| crystal | system | method | remark | a-axis relative permittivity between −1 and +1 MV/cm | P_ind along a at 1 MV/cm [μC cm⁻²] | a-axis stored energy density U at 1 MV/cm [J/cm³] |
|---|---|---|---|---|---|---|
| (Y, Ta) co-doped SrZrO3 perovskite (1 Y and 1 Ta on Zr sites per 8 f.u.) | most stable ordering found, relaxed to zero stress, space group P-1, pc axes ordered a ≤ b ≤ c, single domain at 0 K, clamped lattice | r²SCAN+rVV10 with PBEsol's Born charges and ε∞ | not checked against measurements | 44.2 | 3.82 | 1.90 |